Computed values

Q: What does r²SCAN+rVV10 with HSE06 band edges give for Pt_Mg in Mg3CdTe4 (P-43m) (atomically ordered alloy) (remark: spin-orbit coupling matters here, and is left out; less sure for a partly filled d or f shell; a charge may not be stable; the host's gap may be too narrow)?
A: The (+/2+) defect level above the top of the valence band is 0.10 eV, the (+/2+) defect level below the bottom of the conduction band is 2.65 eV, the (2-/-) defect level above the top of the valence band is 2.50 eV and the (2-/-) defect level below the bottom of the conduction band is 0.25 eV.

Task: estimate the r²SCAN+rVV10 with HSE06 band edges result for Pd_i in wurtzite cadmium selenide (remark: a lower state may be missing; spin-orbit coupling matters here, and is left out; less sure for a partly filled d or f shell; a charge may not be stable).
Answer: (+/2+) defect level above the top of the valence band 0.05 eV and (+/2+) defect level below the bottom of the conduction band 1.53 eV

Task: estimate the G0W0@r²SCAN + r²SCAN+rVV10 relaxation energies result for I_Sb in gallium antimonide (remark: an unsure finite-size correction; not converged with the cell's size; spin-orbit coupling matters here, and is left out; a charge may not be stable; not checked against measurements).
Answer: (+/2+) defect level above the top of the valence band 0.85 eV

Task: estimate the HSE06 on r²SCAN geometries result for an extra Au atom in organosilicate glass (SiCOH) with CH2 as a quarter of its bridges (mean over cells' lowest sites) (remark: not checked against measurements; the glass is a bond-switching model).
Answer: (+/3+) defect level above the top of the valence band 0.20 eV, (0/+) defect level above the top of the valence band 2.85 eV and (-/0) defect level above the top of the valence band 3.02 eV

Q: What does DFT-HSE06 give for Er on Mo's site in 2H-MoSe2 (P63/mmc) (remark: a charge may not be stable; not checked against measurements; 4f levels left out)?
A: The (3-/2-) defect level above the top of the valence band is 1.36 eV and the (3-/2-) defect level below the bottom of the conduction band is 0.05 eV.

Task: estimate the G0W0@r²SCAN + r²SCAN relaxation energies result for Ag_Sc in C-type scandia (Wyckoff 8a site, 6-fold coordinated by O, mean neighbour distance 2.12 Å) (remark: less sure for a partly filled d or f shell; the host's gap may be too narrow; not converged with the cell's size; not checked against measurements).
Answer: (2-/-) defect level above the top of the valence band 2.81 eV

Q: What does DFT-HSE06 give for the Si_B-Si_B complex in cubic boron nitride (ground-state structure at each charge state q) (remark: the pair may not be bound; not checked against measurements)?
A: The (+/2+) defect level above the top of the valence band is 4.04 eV, the pressure derivative of the (+2/+1) level position above the valence-band maximum is -1 meV/GPa and the pressure coefficient of the (+2/+1) transition level relative to the conduction band, as depth below the CBM is 4 meV/GPa.

Q: What does DD-RSH-CAM + a hydrogenic model with r²SCAN's band mass give for Gd_Zn in MgZn7Se8 (F-43m) (ordered alloy, Wyckoff position 4b, coordinated by 4 Se at an average distance of 2.47 Å) (remark: this method missed its lab check; 4f levels left out)?
A: The (0/+) defect level above the top of the valence band is 3.18 eV and the (0/+) defect level below the bottom of the conduction band is 0.02 eV.